First-principles data

r²SCAN-D4//ωB97X-D3(BJ) run on the gas-phase dissociative ionization e⁻ + ZnEt(OSiMe3) → Zn(OSiMe3) + C2H5⁺ + 2 e⁻ (remark: not checked against measurements) finished: thermochemical threshold energy at 0 K = 11.07 eV
HSE06 on r²SCAN geometries run on a-InGaZnO4 (cooling rate 3 K/ps), O atom (bonded to 2 In and 2 Zn; 3.58 Å from the defect) at interstitial H (charge +1; as a hydroxyl; nearest metals In at 2.5 Å, In at 2.7 Å, In at 2.7 Å, Zn at 2.7 Å and Ga at 2.7 Å) (remark: such values missed their lab check; a learned potential made the glass; the sign means little, as η is near 1) finished: quadrupole coupling C_Q of ¹⁷O = -1.85 MHz
transition-state theory on rev-vdW-DF2//r²SCAN+rVV10 run on bare W(110), tetrakis(dimethylamido)zirconium adsorbed, 1.13 nm² cell (remark: this method missed its lab check on desorption) finished: Arrhenius activation energy of molecular desorption (250 °C) = 3.55 eV, log10 of the rate constant of molecular desorption in s⁻¹ (150 °C) = -18.1, log10 of the rate constant of molecular desorption in s⁻¹ (250 °C) = -10.0, log10 of the rate constant of molecular desorption in s⁻¹ (350 °C) = -4.5, log10 of the rate constant of molecular desorption in s⁻¹ (450 °C) = -0.6
r²SCAN+rVV10//rev-vdW-DF2 run on the reaction Rh(CH3NC(CH3)NCH2)(CO)2* → Rh(CO)2* + CH3NC(CH3)NCH2* on Al/Rh-terminated RhAl(110) (remark: this method puts whole depositions too far uphill) finished: reaction energy (each species adsorbed separately) = -0.67 eV
CCSD(T)//ωB97X-D3(BJ) run on dissociative attachment of a free electron to LaOCl (gas phase, products LaCl⁻ and O) (remark: not checked against measurements) finished: thermochemical threshold energy at 0 K = 6.63 eV
scalar-relativistic MP2 run on isolated neutral Al–Rh atom pair, most stable electronic state found, E = 0 for the dissociated atoms (remark: not checked against measurements) finished: interaction energy (0.5 Å apart) = 1110.4 eV, interaction energy (0.6 Å apart) = 630.7 eV, interaction energy (0.7 Å apart) = 381.1 eV, interaction energy (0.8 Å apart) = 238.6 eV, interaction energy (0.9 Å apart) = 150.6 eV, interaction energy (1 Å apart) = 93.79 eV
r²SCAN+rVV10 run on adsorbate-free Ru(0001), reaction Co(C5H5)(CO)* → Co(C5H5)* + CO* (further dissociation; following CoCp(CO)2 → Co(C5H5)(CO)* + CO*; the grafted Co is bonded to three Ru of the surface), in-plane supercell area 1.01 nm² (remark: a structure isn't fully relaxed) finished: zero-point correction to the activation barrier = 0.00 eV
RPBE//r²SCAN+rVV10 run on hydroxylated α-cristobalite SiO2(101) with 4.9 single silanols per nm², reaction O-Zr(NMe2)3* → O-Zr(NMe2)(NMeCH2)* + HNMe2 (hydrogen transfer between ligands; following O-H* + Zr(NMe2)4 → O-Zr(NMe2)3* + HNMe2; the grafted Zr is bonded to one O and one OH of the surface), in-plane supercell area 1.63 nm² (remark: not checked against measurements; a lower path may exist) finished: activation barrier = 1.42 eV
r²SCAN + T-matrix and Boltzmann transport run on wurtzite ZnO (space group P63mc), Ta on Zn's site, charge +3, no free-carrier scattering, 1e20 defects/cm³, averaged over directions (remark: this method missed its lab check on dopants that give free carriers; the defect's scattering is probably a little low) finished: lattice thermal conductivity at 200 K = 24.8 W/(m K), lattice thermal conductivity at 400 K = 15.7 W/(m K), lattice thermal conductivity at 600 K = 11.5 W/(m K)
optB88-vdW//rev-vdW-DF2 run on Co(CO)3* → Co(CO)2* + CO* on Si-terminated CoSi2(111) (remark: the same calculation in rev-vdW-DF2 missed its lab check; no saddle, as the path falls straight to the products) finished: energy of the proposed path's top above the adsorbed reactant = 0.39 eV
rev-vdW-DF2 run on scission of Ir(CH2CHCH2)3* into Ir(CH2CHCH2)2(CH2CCH2)* and H* on the (011) face of IrSi terminated by Si (axes b < a < c) (remark: this method puts whole depositions too far uphill) finished: reaction energy (each species adsorbed separately) = -1.23 eV
rev-vdW-DF2 run on the reaction CH3C(O)N* → CH3CN* + O* on Cu(111) (remark: not checked against measurements) finished: reaction energy (each species adsorbed separately) = 0.88 eV
RPBE//rev-vdW-DF2 run on N2 on Ir(211) (remark: the same calculation in rev-vdW-DF2 missed its lab check) finished: adsorption energy (negative if bound) = -0.62 eV, formation energy (against NH3(g) and H2(g)) = 0.99 eV
r²SCAN with HSE06 band edges + a polaron self-interaction correction run on t-ZrO2, interstitial Al atom (Al_i) (remark: a lower state may be missing; a charge may not be stable; the host's gap may be too narrow; the carriers probably lie mostly on the host's atoms) finished: transition level above valence band (+3/+2) = 4.86 eV, transition level below conduction band (+3/+2) = 0.85 eV, transition level above valence band (+2/+1) = 5.05 eV, transition level below conduction band (+2/+1) = 0.66 eV
ωB97M-V//ωB97X-D3(BJ) run on the gas-phase dissociative ionization e⁻ + RhI → Rh⁺ + I + 2 e⁻ (remark: not checked against measurements; includes a large, rough spin-orbit shift; an atom's spin-orbit lowering may be too small) finished: thermochemical threshold energy at 0 K = 9.85 eV
ωB97M-V//ωB97X-D3(BJ) run on dissociative attachment of a free electron to SiCl3I (gas phase, products SiCl3⁻ and I) (remark: not checked against measurements) finished: thermochemical threshold energy at 0 K = 0.05 eV
rev-vdW-DF2 run on Al(CH3CH(CH2)CH3)I2 adsorbed on Al-terminated θ-CuAl2(001) finished: shortest bond from adsorbate Al to surface Al = 2.58 Å, shortest bond from adsorbate I to surface Al = 2.80 Å, Al-C bond length within the adsorbate = 1.99 Å, longest C-C bond length within the adsorbate = 1.54 Å, longest Al-I bond length within the adsorbate = 2.77 Å
r²SCAN+rVV10 run on single Cs atom on free-standing graphene with an O-doped divacancy (4 rim C atoms replaced by O), at the transition state for crossing the sheet finished: distance from the sheet's mid-plane = 0.02 Å, Bader charge of Cs = 0.86 e, shortest Cs-O distance = 2.53 Å, shortest Cs-C distance = 2.58 Å, deformation energy of the sheet = 5.53 eV
LC-ωPBE-D3(BJ)/SMD//B3LYP-D4 run on oxidative attack of H2O2 together with HCl on the Si–Si bond of the silicon model cluster Si(SiH3)(OH)2-SiH3 in water, 1 mol dm⁻³ preassociated etchant, 3 further water molecules treated explicitly, oxidation in more than one elementary step (remark: this method missed its lab check; the change with temperature is unreliable) finished: log10 of the Eyring rate per bond in s⁻¹ (80 °C, 1 mol/L of preassociated etchant) = -4.5
r2SCAN meta-GGA run on 4H-SiC, pair made of an interstitial H atom and an interstitial H atom (H_i–H_i), M_tot = 1 μ_B at q = -1, M_tot = 0 μ_B at q = -2 (remark: one charge is never the lowest (negative U); the pair isn't bound at some charges; this method missed its lab check) finished: transition level above valence band (-1/-2) = 1.18 eV, transition level below conduction band (-1/-2) = 1.43 eV
HSE06 + Boltzmann transport with a constant mean free path run on cubic La4CoCd (space group F-43m, No. 216), r2SCAN-relaxed structure (remark: the same calculation in r2SCAN missed its lab check) finished: apparent carrier density from the size of the mean Hall coefficient at 295 K = 0.552 ×10²² cm⁻³, Hall mobility at 295 K per nm of mean free path = 2.57 cm²/(V s)
r²SCAN+rVV10 run on Ti(OiPr)4 adsorbed on amorphous Si3N4 with 4.3 NH2 and 4.3 NH per nm², undissociated, 0.43 molecules/nm² (remark: partly dissociated, with a bond stretched by over 18%; one small patch, and a learned potential made the glass; the surface is metastable, as it has a lower form; a bond of the surface opens) finished: shortest bond from adsorbate Ti to surface N = 2.17 Å, shortest bond from adsorbate O to surface Si = 1.69 Å, largest change in Ti-O bond length on adsorption = 0.368 Å, largest change in C-O bond length on adsorption = 0.066 Å, largest change in C-C bond length on adsorption = -0.010 Å
ωB97M-V//ωB97X-D3(BJ) run on anion dissociation (CFClBr2⁻ → CClBr2⁻ + F, gas phase) (remark: not checked against measurements) finished: dissociation energy at 0 K = 3.57 eV
ωB97M-V//ωB97X-D3(BJ) run on gaseous SiBrI, name: bromoiodosilylene finished: vertical ionization energy = 9.26 eV, adiabatic ionization energy = 8.99 eV
rev-vdW-DF2//r²SCAN+rVV10 run on H-adsorbed Al(111) (θ = 1.2 H/nm², initially adsorbate-free surface), 0.83 nm² slab cell (remark: r2SCAN+rVV10 missed its lab check on level shifts) finished: work function = 4.21 eV, change in work function from the unmodified surface = -0.03 eV
PBEsol on r²SCAN geometries run on cubic GaN (space group F-43m, No. 216), hydrogen interstitial at an intrinsic-type stacking fault with (111) fault plane, charge state +1 (remark: not checked against measurements) finished: segregation energy (on the lowest site in the fault, negative if bound, from the side of the polar fault on which the guest's energy is lower) = 0.015 eV, segregation energy (on the lowest site near the fault, negative if bound, from the side of the polar fault on which the guest's energy is lower) = -0.052 eV
ωB97M-V//ωB97X-D3(BJ) run on SiF3(OSiH3)⁺ → SiF3⁺ + SiH3O (gas phase) (remark: not checked against measurements) finished: dissociation energy at 0 K = 3.98 eV
RPBE//r²SCAN+rVV10 run on monolayer h-BN, etch step ClF3(g) → ClF2 (near the surface, with no covalent bond to it) + F (on 1 B), where the ClF2 is held as an anion (ClF3 breaking its Cl-F bond), A_cell = 1.35 nm² (remark: not checked against measurements) finished: adsorption energy before reaction (negative if bound) = 0.08 eV, reaction energy (from the separated reactants to the product) = 0.37 eV
r²SCAN+rVV10 run on wurtzite GaN with Be on 8.33% of the cation sites and Zr on 8.33% of the cation sites, stress-free, one quasi-random Ga40Be4Zr4N48 cell, single domain finished: clamped-ion piezoelectric constant e33 = -0.91 C/m², internal-strain part of the piezoelectric constant e33 = 1.96 C/m², clamped-ion elastic constant C33 = 439 GPa
r²SCAN+rVV10 run on organosilicate glass (SiCOH) with CH2 as a quarter of its bridges (modelled as Si32C16O48H32), one N2 molecule, at one cell's bottleneck, in a ring of 7 Si, 1 C and 6 O atoms, centred 1.53 Å from the nearest atom of the undisturbed glass, closest contact N to H 2.38 Å (remark: not checked against measurements; the glass is a bond-switching model; the top is approximate, as no saddle converged) finished: barrier to permeation (highest point of the easiest path through the glass, relative to the free gas) = 0.91 eV, barrier to diffusion (highest point of the easiest path through the glass, relative to the lowest site) = 1.20 eV, zero-point correction to the barrier to permeation = 0.05 eV
r2SCAN meta-GGA run on amorphous In-Ga-Zn oxide (In:Ga:Zn = 1:1:2), Ga atom (neighbours O at 1.80, 1.81, 1.86 and 1.94 Å; nearest metal Zn at 3.16 Å; 2.41 Å from the defect) at interstitial H (charge +1; as a hydroxyl; nearest metals Ga at 2.4 Å, Zn at 2.5 Å, Zn at 2.6 Å, Zn at 2.8 Å and Ga at 2.9 Å) (remark: such values missed their lab check; a learned potential made the glass) finished: quadrupole coupling C_Q of ⁷¹Ga = -22.2 MHz, field-gradient asymmetry η = 0.71
r²SCAN + T-matrix and Boltzmann transport run on diamond (C), interstitial Si atom (Si_i), 1 × 10²⁰ cm⁻³ defects in the -1 charge state, 1 unpaired electron each, excluding scattering by free carriers (remark: this method missed its lab check on dopants that give free carriers; leaves out scattering by the defect's spin or reorientation) finished: lattice thermal conductivity at 200 K = 1080 W/(m K), lattice thermal conductivity at 400 K = 443 W/(m K), lattice thermal conductivity at 600 K = 368 W/(m K)